Q: What does optB88-vdW give for the (110) surface of HfTiSi4 (F222) (4.2 Å film) (remark: doubtful: it includes the strain energy of another functional's geometry)?
A: The surface energy is 1.99 J/m2.

Task: estimate the WC result for a BaH2(100) slab (Pnma) (16.6-Å-thick slab) (remark: doubtful: it includes the strain energy of another functional's geometry).
Answer: surface energy 0.43 J/m2

Q: What does DFT (PBE) give for a CoNiSi2(010) slab (Pmc21) (5.8-Å-thick slab)?
A: The surface energy is 2.92 J/m2.

Task: estimate the DFT (PBE) result for a CoSe(11-20) slab (P63/mmc) (7.1-Å-thick slab) (remark: doubtful: it includes the strain energy of another functional's geometry).
Answer: surface energy -0.18 J/m2

Task: estimate the DFT (PBE) result for an AuCuSn2(010) slab (Imm2) (10.7-Å-thick slab).
Answer: surface energy 0.90 J/m2

Q: What does MACE-MPA-0 (machine-learned potential) give for a GaVC2(11-20) slab (R3m) (4.9-Å-thick slab)?
A: The surface energy is 1.64 J/m2.

Q: What does PET-OMAD-S (machine-learned potential) give for a GaAl2(100) slab (C2/m) (21.0-Å-thick slab)?
A: The surface energy is 0.71 J/m2.

Q: What does DFT (PBE) give for a SnGeSTe(010) slab (Cm) (4.2-Å-thick slab)?
A: The surface energy is 0.15 J/m2.

Q: What does revPBE give for the (0001) surface of Li2AgP (P63/mmc) (19.0 Å film) (remark: doubtful: it includes the strain energy of another functional's geometry)?
A: The surface energy is 0.37 J/m2.

Task: estimate the DFT (PBEsol) result for the (001) surface of scheelite-type PbWO4 (I41/a) (11.9 Å film).
Answer: surface energy 0.29 J/m2

Task: estimate the DFT (PBEsol) result for a Ta2W3Mo(010) slab (Cmm2) (4.5-Å-thick slab).
Answer: surface energy 3.12 J/m2

Task: estimate the DFT (PBEsol) result for a Sc2InN3(010) slab (Immm) (9.1-Å-thick slab).
Answer: surface energy 1.11 J/m2